Computed values

[r²SCAN] tetragonal Al3As2Sb in I-4m2, #119, under uniaxial strain of -0.75% in the [001] direction: atomic volume = 24.9 A^3/atom
[SevenNet-l3i5 (machine-learned potential)] half-Heusler CePdBi: formation enthalpy = -0.85 eV/atom
[LAK] monoclinic PdCu5Sn2 in Pm, #6, under uniaxial strain of -0.5% in the [100] direction: DOS near EF (about ±0.2 eV) = 0.289 states/eV per atom
[HSE] orthorhombic silver(I) sulfide (Ag2S) in Cmcm, #63, -1.5% (001) biaxial strain: theoretical min. direct gap = 2.265 eV [experiment: unstrained Ag2S (α, P21/c): band gap 0.9 eV (bulk, approximate value)]